r2SCAN predicts that the (100) surface plane of orthorhombic ordered Ga$_{0.5}$Al$_{0.5}$Sb in Pmn2$_1$ (t$_{film}$ = 13.0 Å) has a surface energy of 0.53 J/m2.

HSE06 predicts that orthorhombic RhTiSi in Pnma (remark: doubtful: it includes the strain energy of another functional's geometry) has an energy of formation of -1.14 eV/atom.